At the DFT (r2SCAN) level, tetragonal Al₂Au₂La (P4/nmm, #129) shows a magnetic moment of 0.0 μB per atom.